First-principles data

compound, symmetry, functional, result
In5 Ru1 Y1, P4/mmm, DFT-r2SCAN, avg. Bader charge (Y) 1.49 e; avg. Bader charge (Ru) -0.90 e; avg. Bader charge (In) -0.12 e
Ag5AuSn2, Pbam, DFT-r2SCAN, formation energy 0.02 eV atom⁻¹